compound & symmetry & case & method & remark & electronic DOS in a window of about ±0.4 eV centered on the Fermi energy [states/eV per atom] \\
\hline
Nb$_{2}$N & #164 & W-on-Nb substitution, on 1 of 18 sublattice sites & DFT (PBE) & - & 0.474 \\
Re$_{3}$VZrHf & #186 & - & TPSS & - & 0.775 \\
VNbC$_{2}$ & #166 & neutral vanadium vacancy, 28-atom host supercell & DFT (r2SCAN) & - & 0.366 \\
Mg5Ge & R32 & neutral Mg vacancy (next to 2 Ge and 10 Mg), 24-atom cell & DFT (r2SCAN) & - & 0.406 \\
C15 TiCo2 & Fd-3m & - & MS2 & - & 1.288 \\
cubic Laves phase Al$_{2}$Y & - & neutral Y vacancy, 24-atom host supercell & SCAN & - & 0.426 \\
Pt3Se4Te2 & P3m1 & As substituting for Te (site 1 of 2), 1 in 8 & DFT (PBE) & - & 0.278 \\
LaZn3Si2 & P6/mmm & - & DFT (PBEsol) & - & 0.446 \\
CsCl-type RuSi & - & Pd-on-Ru substitution, dopant: Pd, 6.25% & DFT (PBEsol) & - & 0.267 \\
SnGe & Pmma & - & RPBE+D3 & - & 0.103 \\
ordered ZrS$_{1.5}$Te$_{0.5}$ & #156 & neutral Zr vacancy (3-fold site), 24-atom host supercell & PBE+D3(BJ) & doubtful & 0.426 \\
rock-salt ZrC & Fm-3m & neutral Zr vacancy, 54-atom cell & DFT (PBEsol) & - & 0.232 \\